Computed values

We ran r²SCAN on Y8Pt (space group P-62m) and found that its mean atoms-in-molecules (AIM) basin volume for Y is 29.6 Å^3 and its mean atoms-in-molecules (AIM) basin volume for Pt is 37.3 Å^3.